Computed values

We ran DFT-r2SCAN on AuSb2 (Pa-3) and found that its quadrupole coupling of ¹²¹Sb is 1.07 mm/s.